amorphous silicon phosphorus yttrium oxide (P/(Si+P+Y) = 0.26, Y/(Si+P+Y) = 0.06) was studied in r²SCAN with HSE06's shift (remark: a learned potential made the glass), where its theoretical Tauc gap equals 7.130 eV and its n (λ = 633 nm) equals 1.506.
amorphous Ga23Ge8Te48Se21 was studied in r²SCAN with HSE06's shift (remark: a learned potential made the glass; this method failed a lab check: Tauc gap, between like materials), where its theoretical Tauc gap equals 0.750 eV.